Formula; System; Theory; Remark; Shortest O–Al bond length [angstrom]; Maximum O–Al bond length [angstrom]
am-Al2O3 with a surface OH concentration of 7.2 per nm²; "surface O atom (bonded to 2 Al; 4.9 Å below the adsorbate-free surface's top heavy atom) beside reacted Mo(NtBu)2(NMe2)2 (turned into C12H31MoN4 (with H from the slab, on O)), coverage 0.45 per nm²"; r²SCAN+rVV10; "one small patch, and a learned potential made the glass; the surface is metastable, as it has a lower form; other products may be lower"; 1.70; 1.72